First-principles data

DFT (r2SCAN) predicts that Nb2CuGa in #123 has a CIE 1976 lightness of 77, a CIELAB a* of 2, a colour coordinate b* of -3 and a chroma C* of 3. DFT (r2SCAN) gives Ni3B in P21/m an elastic shear modulus of 68.2 GPa, an E of 186 GPa, a Poisson's ratio of 0.37, a ρ of 8.33 g/cm³, a hydrostatic bulk modulus of 232 GPa and an A^U of 1.4. In the lab, Ni3B (Pnma) shows a density of 8.17 g/cm³ (298 K).